Simulation summary

Calculations on tetragonal Nb2Cu [#140] with PBEsol yield a calculated Eg of 0.00 eV.
Calculations on a trigonal KFeMo2O8(10-10) slab [#164] (9.8 Å thick layer) with r²SCAN+rVV10 yield a calculated Eg of 1.10 eV.